Calculated properties

Calculations on Ti2NiGa (P4/mmm, no. 123) with PBEsol+SOC yield an electronic DOS in a window of about ±0.2 eV centered on the Fermi energy of 1.003 states/eV per atom. Calculations on K2Li4PSb (Pmm2, no. 25) with PBEsol+D4 yield a lowest zone-centre optic mode frequency (negative when imaginary) of 65.71 1/cm. Calculations on InAl2As2Bi (P3m1, no. 156) with PBEsol+D3 (remark: without LO-TO splitting) yield a maximum zone-center phonon frequency (no LO-TO splitting) of 361 1/cm. With DFT (PBEsol), we obtain for ScTiP2 (P4/mmm) an enthalpy of formation of -1.33 eV atom⁻¹. Calculations on dihafnium silicide (I4/mcm, no. 140) (under uniaxial strain of -2% in the [110] direction) with DFT (r2SCAN) yield a lattice constant a of 6.511 Å, a unit-cell parameter c of 5.190 Å, a mass per unit volume of 11.63 g cm⁻³, a mean nearest-neighbour (NN) spacing of 2.718 Å, a shortest Si–neighbor distance in the first coordination shell of 2.595 Å and a longest Si bond length in the first coordination shell of 2.796 Å. When unstrained Hf2Si (Al2Cu type, I4/mcm) is measured, the density is 11.49 g/cm³. When unstrained Hf2Si (tetragonal, I4/mcm) is measured, a = 6.48, c = 5.21 Å. Calculations on W2AgCuAl8 (P312) with EAM (force field) (remark: doubtful: it relaxed to a cell whose proportions differ from the given one's by over 8%) yield a Hill-averaged shear modulus GH of 29.11 GPa, an E_Hill of 78.87 GPa, a stiffness matrix element C11 of 150.8 GPa, a stiffness matrix element C12 of 85.46 GPa, a stiffness matrix element C13 of 55.96 GPa and a stiffness matrix element C33 of 128.9 GPa. With hybrid DFT (HSE06), we obtain for BeZn3S4 (I-42m) a lattice constant a of 5.285 Å, a unit-cell parameter c of 10.53 Å, a mass per unit volume of 3.766 g cm⁻³ and a mean nearest-neighbour (NN) spacing of 2.208 Å. With PBEsol+DMFT, we obtain for ScNbSn (P4/nmm) (on the lattice of ScNbGe) a largest screened d-shell local moment in the paramagnetic phase of 0.135 Bohr magnetons, a maximum instantaneous local moment of a d shell of 1.730 Bohr magnetons and an effective mass enhancement of 1.045. With DFT (PBEsol), we obtain for TiInSi (Cmcm, no. 63) a volume of 17.0 Å³ per atom. Calculations on Ru2Ge (Immm, no. 71) with AM05 yield an enthalpy of formation of 0.06 eV atom⁻¹. Calculations on La3FeRu2Co6 (C2/m, no. 12) with DFT (r2SCAN) yield a volume of 18.8 Å³ per atom. With DFT (PBEsol), we obtain for SrAuGe (P-6m2, no. 187) an electronic DOS in a window of about ±0.2 eV centered on the Fermi energy of 0.448 states/eV per atom and an average band velocity magnitude at EF of 6.153 10⁵ m/s. Calculations on In3Al2P2As3 (R3m, no. 160) (biaxial ε∥ = -1%, (0001) plane) with B3LYP yield a computed smallest direct gap of 1.240 eV, an E(ε) − E(0) of 2.257 meV per atom and an average in-plane stress (σxx + σyy)/2 (tensile > 0) of -1.415 GPa. Calculations on Mg2Hg2SeS3 (Pm) with PBEsol+D3(BJ) (remark: doubtful: it includes the strain energy of another functional's geometry) yield an E_mix (ref. MgHgSe2 and MgHgS2, both Pmn21) of 14.40 meV per atom. With mBJ, we obtain for KPbIrH6 (P3m1, no. 156) an effective mass of electrons of 0.83 mₑ. Calculations on ScGaAl2N4 (Cm) (-1% uniaxial strain along [001]) with HSE06+BSE yield a refractive index at λ = 589 nm from the Bethe–Salpeter equation of 2.425.